With r²SCAN+rVV10, we obtain for the neutral point defect V$_\text{Al}$ (next to 6 Al, 4 Ni and 4 Pt) in Al$_4$Ni$_2$PtRu (P4mm) (relative to the pure elements, supercell of 32 atoms) a formation energy of 1.99 eV.